Computed values

With DFT-PBEsol, we obtain for the (100) face of orthorhombic Ga3AsSb2 in Imm2 (8.4 Å thick film) a surface energy γ of 0.57 J m-2.